Calculated properties

| crystal | space group | system | method | result |
|---|---|---|---|---|
| rock-salt zirconium monophosphide | - | - | PBEsol | B0 148 GPa |
| Cu2 Ni1 | I4/mmm | -2.4% [110] uniaxial strain | MEAM (force field) | cell volume per atom 11.4 A^3/atom |
| In3GaBi4 | I-42m | - | r²SCAN | mean density of states in a window of roughly ±0.2 eV centred on EF 0.053 states/eV per atom |
| A15 Cr3Ge | - | under biaxial strain of -4.5% in the (111) plane, other dimensions fixed | r²SCAN | lowest q = 0 optical phonon frequency ν_opt (minus sign if imaginary) 185.0 cm⁻¹ |